Computed values

| Formula | Symmetry | Functional | Cohesive energy [eV per atom] |
|---|---|---|---|
| Cs2HgSn3Se8 | P212121 | DFT (r2SCAN) | 2.99 |
| CsGeI3 | R3m | DFT (r2SCAN) | 2.60 |